First-principles data

At the r²SCANh level, Li3Zn2SbO6 in C2/m shows a formation energy of -1.89 eV/atom.
According to r2SCAN, In3SiO6 in R-3 has a formation energy of -1.92 eV/atom.
According to r2SCAN, Ta8NiC4S8 in P-3m1 has a formation energy of -0.99 eV/atom.
According to r²SCAN+rVV10, the Li-Mg-Al compound Li12Mg6Al in R-3 has a formation energy of -0.02 eV/atom.
At the r2SCAN level, the Sc-Fe-Al compound ScFeAl in Cmcm shows a formation energy of -0.37 eV/atom.
According to r2SCAN, the Ta-Fe-Ga compound Ta4FeGa in P4/mcc has a formation energy of -0.16 eV/atom.
According to r2SCAN, Sc8N5 (scandium nitride) in R-3m has a formation energy of -1.65 eV/atom.
According to r²SCAN+U, Mg6FeO8 (magnesium iron oxide) in Fm-3m has a formation energy of -2.71 eV/atom.
At the r2SCAN level, Cu2BeSnTe4 in I-42m shows a formation energy of -0.23 eV/atom.
At the r2SCAN level, the Re-Al compound ReAl2 in Fddd shows a formation energy of -0.31 eV/atom.
According to r2SCAN, the Ti-Mo-Tc compound TiMoTc2 in Fm-3m has a formation energy of -0.40 eV/atom.
According to r2SCAN, the Ca-Hg compound Ca3Hg in Pnma has a formation energy of -0.35 eV/atom. Experimentally, it has a formation enthalpy of -118 kJ/mol (298 K, Knudsen effusion mass spectrometry).
According to r²SCAN+rVV10, AgHg2BSe4 in I-4 has a formation energy of -0.16 eV/atom.
According to r2SCAN, CuMg2InS4 in Pmn21 has a formation energy of -1.14 eV/atom.
At the r2SCAN level, CrLaOSe2 in Pnma shows a formation energy of -2.17 eV/atom.
At the HSE06 level, SnCu2Se2S in Cmc21 shows a formation energy of -0.39 eV/atom.